Simulation summary

PBE0-D3(BJ)//ωB97X-D3(BJ) run on the gas-phase oxidative addition Ru(C2H5)Cp(CO) + Si2H6 → Ru(C2H5)(SiH3)2Cp(CO) (remark: the same calculation in ωB97M-V missed its lab check on activation energies) finished: activation enthalpy at 298 K (from separated reactants, singlet path) = 38.1 kJ/mol
r²SCAN-D4//PBE0-D3(BJ) run on the gas-phase reaction B(OiPr)3 + H2O → B(OH)(OiPr)2 + iPrOH (remark: not checked against measurements; the barrier from the reactants' complex may be much higher) finished: activation enthalpy at 298 K (one step, from separated reactants) = 80.8 kJ/mol
r²SCAN-D4//ωB97M-V run on the gas-phase reaction Zr(MeCp)(OiPr)3 → Zr(MeCp)H(OiPr)2 + Me2CO (remark: not checked against measurements; the saddle lies below the separated products) finished: activation enthalpy at 298 K (one step) = 181.2 kJ/mol
PBE0-D3(BJ)//ωB97M-V run on gas-phase reaction GaI3 + NH3 → GaI2(NH2) + HI (remark: not checked against measurements; the saddle lies below the separated products; the barrier from the reactants' complex may be much higher) finished: activation enthalpy at 298 K (one step, from separated reactants) = 60.1 kJ/mol
PW6B95-D3(BJ)//ωB97X-D3(BJ) (ωB97X-V for some structures) run on gas-phase reaction MoOF4 + SiF(OH)(OSiH3)2 → MoO(OSiF(OSiH3)2)F3 + HF, second reactant: a molecular model of a silanol beside a fluoride; surface modeled: silica (remark: not checked against measurements) finished: activation enthalpy at 298 K (from separated reactants, singlet path) = 11.1 kJ/mol
r²SCAN-D4//PBE0-D3(BJ) run on gas-phase reaction Hf(OtBu)4 → Hf(OH)(OtBu)3 + Me2C=CH2 (remark: not checked against measurements) finished: activation enthalpy at 298 K (one step) = 226.6 kJ/mol
r²SCAN-D4//PBE0-D3(BJ) run on gas-phase reaction Al(acac)(CH3)2 → Al(CH3C(O)CHC(CH2)O)(CH3) + CH4, acac: acetylacetonate (remark: the same calculation in ωB97M-V missed its lab check on main-group barriers) finished: activation enthalpy at 298 K (one step) = 206.2 kJ/mol
CCSD(T)//PBE0-D3(BJ) run on gas-phase reaction InH2(NHMe) → InH + MeNH2 (remark: not checked against measurements) finished: activation enthalpy at 298 K (one step) = 192.7 kJ/mol